Calculated properties

We ran r2SCAN+SOC on monoclinic Cd2Si(P2O7)2 (C2/c) and found that its r2SCAN gap with SOC is 4.98 eV.
We ran r2SCAN meta-GGA on orthorhombic Sc2ZnAs (Amm2) and found that its D(EF) is 0.60 per eV per atom.
We ran GW (G0W0@r2SCAN) on triclinic BaV2O2F8 (P-1) and found that its calculated bandgap energy is 6.67 eV.
We ran r2SCAN meta-GGA on MoNiIr (Imm2) and found that its avg. Bader charge (Mo) is 0.88 e, its avg. Bader charge (Ni) is -0.08 e and its avg. Bader charge (Ir) is -0.80 e.